Computed values

Compound & Symmetry & Case & Theory & Result \\
\hline
ScBe2B2C & I4/mmm, No. 139 & no spin & r2SCAN & density ρ 2.84 g cm⁻³; cohesive energy 5.56 eV per atom; density of states at the Fermi level 0.296 per eV per atom \\
Ca2ZnGe3 & P63/mmc & - & r2SCAN & photon-energy span of the hyperbolic band 0.00 eV; CIELAB chroma C*_ab 3; perceptual lightness L* 77; CIE a* -3; CIELAB b* 1; lowest plasma energy ħω_p over all polarisations 0.99 eV \\